First-principles data

At the r2SCAN level, SrNiGe2 (Cmcm) (ε_biax = +2.4% in the (010) plane) shows a longest distance from Ge to its first shell of neighbours of 2.607 Å and a strain normal to the (010) plane of -2.011 %.

At the r2SCAN level, Tl2GeSe3 (P-1) (ε_biax = -0.75% in the (001) plane) shows a longest distance from Ge to its first shell of neighbours of 2.418 Å and a strain normal to the (001) plane of 0.472 %.

At the r2SCAN level, Pb3Ge5Se2Te6 (Cm) (+0.5% axial strain in the [100] direction) shows a longest distance from Ge to its first shell of neighbours of 3.498 Å.

At the HSE06 level, PdGeS (Pca21) shows a longest distance from Ge to its first shell of neighbours of 2.473 Å.

According to r2SCAN, Sn2Ge5Se3Te4 (Cm) (+1% biaxial strain in the (100) plane) has a longest distance from Ge to its first shell of neighbours of 3.620 Å and a strain normal to the (100) plane of -0.088 %.

At the PBEsol level, PtGe6S2Se5 (C2/m) (P = 0.5 GPa) shows a longest distance from Ge to its first shell of neighbours of 2.992 Å and a change in volume of -1.095 %.

At the r2SCAN level, Ge6Se5Te (C2/m) (+0.5% axial strain in the [010] direction) shows a longest distance from Ge to its first shell of neighbours of 3.168 Å and a mean transverse strain of -0.171 %.

According to r2SCAN, GeSi6C (Amm2) (-1.5% axial strain in the [001] direction) has a longest distance from Ge to its first shell of neighbours of 2.367 Å and a mean transverse strain of 0.415 %.

According to r2SCAN, La4FeCuCo2Ge8 (Cm) (P = 5 GPa) has a longest distance from Ge to its first shell of neighbours of 2.553 Å and a change in volume of -4.474 %.

At the r2SCAN level, SnGe2SiO8 (Cmmm) (-0.8% axial strain in the [010] direction) shows a longest distance from Ge to its first shell of neighbours of 1.908 Å and a mean transverse strain of 0.090 %.

At the r2SCAN level, LaPtAlGe (Cmcm) (-2% axial strain in the [010] direction) shows a longest distance from Ge to its first shell of neighbours of 2.565 Å and a mean transverse strain of 0.802 %.

According to r2SCAN+rVV10, GeClBr (C2/m) (P = 6 GPa) has a longest distance from Ge to its first shell of neighbours of 2.954 Å and a change in volume of -18.98 %.

At the r2SCAN level, Al4ZrGeS10 (Amm2) shows a longest distance from Ge to its first shell of neighbours of 2.557 Å.

At the r2SCAN level, LaNi2Ge (Cmcm) (ε_biax = -0.8% in the (001) plane) shows a longest distance from Ge to its first shell of neighbours of 2.447 Å and a strain normal to the (001) plane of 0.891 %.

At the r2SCAN level, Ag2Sn2SiGeSe8 (C2) (ε_biax = -3% in the (010) plane) shows a longest distance from Ge to its first shell of neighbours of 2.377 Å and a strain normal to the (010) plane of 4.287 %.

According to r2SCAN+rVV10, Ge2Si3C7 (Amm2) (P = 3 GPa) (remark: doubtful: the result may have an error that comes from the set-up or the analysis) has a longest distance from Ge to its first shell of neighbours of 1.854 Å.

At the r2SCAN level, ZrGe (Pnma) shows a longest distance from Ge to its first shell of neighbours of 3.050 Å.

At the HSE06 level, Ge6SSe3Te2 (P3m1) (ε_biax = +3% in the (0001) plane) (remark: doubtful: the result may have an error that comes from the set-up or the analysis) shows a longest distance from Ge to its first shell of neighbours of 3.114 Å.

At the r2SCAN level, Cu2CdGeS2Te2 (Ama2) (+2.4% biaxial strain in the (100) plane) shows a longest distance from Ge to its first shell of neighbours of 2.637 Å and a strain normal to the (100) plane of -1.804 %.

According to r2SCAN, Ge5Si7C4 (Pm) (+2% uniaxial strain along [001]) has a longest distance from Ge to its first shell of neighbours of 2.406 Å and a mean transverse strain of -0.496 %.

At the r2SCAN+rVV10 level, GeSe3 (P21/m) (+0.8% biaxial strain in the (001) plane) shows a longest distance from Ge to its first shell of neighbours of 3.100 Å.

At the r2SCAN level, C54 TiGe2 (+3% axial strain in the [100] direction) shows a longest distance from Ge to its first shell of neighbours of 2.985 Å and a mean transverse strain of -0.383 %.

According to r2SCAN, Ge2Si11C (Imm2) has a longest distance from Ge to its first shell of neighbours of 2.362 Å.

At the HSE06 level, wurtzite-stannite Cu2HgGeS4 (P = 12 GPa) shows a longest distance from Ge to its first shell of neighbours of 2.174 Å and a change in volume of -11.76 %.

At the r2SCAN level, post-perovskite MgGeO3 (Cmcm) shows a longest distance from Ge to its first shell of neighbours of 1.911 Å.

At the r2SCAN level, Sr2Ge3Se8 (C2/m) (at 1 GPa) shows a longest distance from Ge to its first shell of neighbours of 2.666 Å and a change in volume of -2.103 %.

According to r2SCAN, CuGeSiP3 (Cm) (ε_biax = -1.5% in the (100) plane) has a longest distance from Ge to its first shell of neighbours of 2.418 Å and a strain normal to the (100) plane of 0.940 %.

According to r2SCAN, Pd8AuGe2 (C2/m) (ε_biax = -1.5% in the (001) plane) has a longest distance from Ge to its first shell of neighbours of 2.692 Å and a strain normal to the (001) plane of 1.876 %.

At the r2SCAN level, Si2GeSn (Pmm2) (+1.5% biaxial strain in the (001) plane) shows a longest distance from Ge to its first shell of neighbours of 2.612 Å and a strain normal to the (001) plane of -1.178 %.

According to r2SCAN, PbGe2Si5 (Pmm2) has a longest distance from Ge to its first shell of neighbours of 2.425 Å.

At the r2SCAN+D3(BJ) level, GeAsSe (Pnna) (ε_biax = +1.5% in the (001) plane) shows a longest distance from Ge to its first shell of neighbours of 2.489 Å and a strain normal to the (001) plane of -1.573 %.

According to HSE06, GeSi5 (P2/c) (ε_biax = +3% in the (001) plane) has a longest distance from Ge to its first shell of neighbours of 2.431 Å and a strain normal to the (001) plane of -2.219 %.